Computed values

compound; symmetry; case; theory; ΔEf [eV]
Ba3 Hf1 O9 Pb2; P4/mmm, tetragonal; neutral O vacancy (V_O) (site 2 of 4), 30-atom supercell, elemental reference states; DFT (PBE); 2.62